Simulation summary

compound, space group, case, functional, remark, result
Cs2TlTiCl6, R-3, "neutral Cs vacancy, 30-atom cell", r2SCAN+rVV10, -, net spin magnetic moment per cell 2 μB
RbLaSiC₄N₈, I-4, "Vac_{C}[0] defect, 30-atom supercell", AM05, -, net spin magnetic moment per cell 2 μB; largest atomic spin magnetic moment 1.224 μB
Cu2SnCl6, R3, "Pb substituting for Cu (site 2 of 2), 1 in 8", DFT-LDA, "doubtful: the moment doesn't fit the electron count, so bands are partly filled on this k-mesh", net spin magnetic moment per cell 0.575 μB; largest atomic spin magnetic moment 0.132 μB
FeZnSnO₄, Imma, "Fe_{Sn}[0] defect, 28-atom supercell", HISS, -, net spin magnetic moment per cell 22 μB; largest atomic spin magnetic moment 3.936 μB